First-principles data

Q: What does PBE0-D3(BJ)/SMD//B3LYP-D4 give for H3O⁺-mediated Si–N hydrolysis in the SiN_x cluster model Si(NH2)2F-NHSiH3 in aqueous acid (no further explicit waters, etchant at 1 mol/L, associative path) (remark: this method missed its lab check; probably overstates the barrier, as another protonated group would leave first; a lower path may exist; with so few waters the separated reactants lie too high, so the etchant seems too reactive; ωB97M-V's Si-N barriers are far below those from measured etch rates)?
A: The Gibbs energy barrier at 25 °C (largest rise from the reactants or any minimum reached first) is 122.4 kJ/mol and the log10 of the Eyring rate per bond in s⁻¹ (25 °C, 1 mol/L of etchant) is -8.6.

Q: What does ωB97M-V//ωB97X-D3(BJ) give for gaseous SiF3(Me-amd) (name: (N,N'-dimethylacetamidinato)trifluorosilane) (remark: the ion is at best metastable)?
A: The C 2p share of the extra electron's orbital in the relaxed anion is 45 %, the N 2p share of the extra electron's orbital in the relaxed anion is 25 %, the H 1s share of the extra electron's orbital in the relaxed anion is 10 %, the C 2s share of the extra electron's orbital in the relaxed anion is 6 %, the share of the extra electron's orbital in the relaxed anion that lies outside the free atoms' occupied shells is 8 % and the root-mean-square radius of the extra electron's orbital in the relaxed anion is 1.9 Å.

Task: estimate the HSE06-D3//r2SCAN+rVV10 result for [AlMe2Cl]2 adsorbed on α-cristobalite SiO2(101) with 4.9 single silanols per nm² (molecularly adsorbed at 0.61 per nm²) (remark: the same calculation in r2SCAN+rVV10 missed its lab check; partly dissociated, with a bond stretched by over 18%).
Answer: adsorption energy (negative if bound) -1.06 eV

Task: estimate the HSE06 result for silver incorporated on the hafnium sublattice (AgHf) in monoclinic HfO2 (spin magnetic moments of 0 and 1 μB in charge states +1 and 0, respectively) (remark: one charge is never the lowest (negative U)).
Answer: transition level above valence band (+1/0) 1.50 eV and transition level below conduction band (+1/0) 4.22 eV

Q: What does r2SCAN give for an O atom (bonded to 3 In; 3.64 Å from the defect) at an O vacancy (charge 0; the missing O was bonded to 4 In; nearest metals In at 2.0 Å, In at 2.0 Å, In at 2.5 Å, In at 3.0 Å and Zn at 3.4 Å) in amorphous In-Ga-Zn oxide (In:Ga:Zn = 10:1:1) (remark: not checked against measurements; a learned potential made the glass; it may ionize in a larger cell; with the core hole its sign may differ)?
A: The initial-state O 1s binding-energy shift (relative to its element's mean in the defect-free film) is -0.23 eV and the initial-state O 1s binding-energy shift (relative to the same atom without the defect) is -0.24 eV.

Q: What does rev-vdW-DF2 give for the reaction Ru(CH2CHCHCH2)(PhEt)* → Ru(CH2CHCHCH)(PhEt)* + H* on Ru(10-11) (PhEt: ethylbenzene) (remark: this method puts whole depositions too far uphill)?
A: The reaction energy (each species adsorbed separately) is -0.06 eV.

Task: estimate the HSE06 result for the fluorine-fluorine pair (F_{O}–F_{i}) in Ga1 In1 O4 Zn1 (#10) (Ga and Zn ordered in rows, charge +2, spin 1, on the O site with 2 Ga and 2 Zn at a mean 1.99 Å, about C1 symmetry, nucleus: F with 1 Ga at 1.84 Å, part of the defect, 5.86 Å from the atom with the most spin) (remark: the defect's images may have set the spin's place; in a test radical the isotropic part was over 25% off the all-electron value).
Answer: isotropic ¹⁹F hyperfine coupling a -0.59 MHz and axial ¹⁹F hyperfine coupling b (A∥ = a + 2b) -0.68 MHz

Q: What does B3LYP-D4/C-PCM give for the aqueous cleavage of the In-N bond of In(OH)2(H2O)-NH2 (a cluster model of InN) by acid hydrolysis with H3O⁺ (3 further explicit waters, etchant at 1 mol/L, hydrolysis) (remark: this method missed its lab check; the metal has fewer neighbors than in many solids, so may react far more easily than its film; the metal may hold too few waters; ωB97M-V's barriers on metals are below measured ones)?
A: The Gibbs energy rise at 25 °C (between the two points that set ωB97M-V's barrier) is 56.0 kJ/mol.

Q: What does PBEsol give for L12 ScIr3 (#221) (remark: not checked against measurements)?
A: The ballistic conductance per area (across the (001) plane) is 1.24 ×10¹⁵ S/m², the ballistic conductance per area (across the (110) plane) is 1.24 ×10¹⁵ S/m², the ballistic conductance per area (across the (111) plane) is 1.24 ×10¹⁵ S/m² and the ballistic conductance per area (mean over all planes) is 1.25 ×10¹⁵ S/m².

Task: estimate the rev-vdW-DF2 result for CH3C(O)2CHC(CH2)O adsorbed on Mo(110).
Answer: shortest bond from adsorbate C to surface Mo 2.26 Å, shortest bond from adsorbate O to surface Mo 2.09 Å, longest C-C bond length within the adsorbate 1.53 Å and longest C-O bond length within the adsorbate 1.47 Å

Q: What does HSE06 on r2SCAN geometries give for an O atom (neighbours In at 2.05 Å (which has 4 O), In at 2.16 Å (6 O), In at 2.16 Å (5 O); 3.52 Å from the defect) at an O vacancy (charge +1; the missing O was bonded to 4 In; nearest metals In at 1.9 Å, In at 2.2 Å, In at 2.3 Å, In at 2.6 Å and In at 3.6 Å) in amorphous-phase In2O3 (remark: not checked against measurements; a learned potential made the glass; it may ionize in a larger cell; this form is never the stable one in HSE06)?
A: The isotropic ¹⁷O hyperfine coupling is -16.0 MHz, the principal ¹⁷O hyperfine value (smallest in size) is -7.5 MHz, the principal ¹⁷O hyperfine value (middle in size) is -7.6 MHz and the principal ¹⁷O hyperfine value (largest in size) is -32.7 MHz.

Q: What does HSE06 give for oxygen incorporated on the carbon sublattice (OC) in 3C-SiC (#216) (ground-state structure at each charge state q) (remark: not checked against measurements)?
A: The relaxation volume (charge +2, Fermi level at the valence band top) is -1.6 Å³, the relaxation volume (charge +2, Fermi level at the conduction band bottom) is -2.4 Å³, the slope of the formation energy with tensile biaxial strain in the (001) plane (charge +2, Fermi level at the valence band top) is 30 meV/% and the slope of the formation energy with tensile strain under uniaxial stress along [110] (charge +2, Fermi level at the valence band top) is 16 meV/%.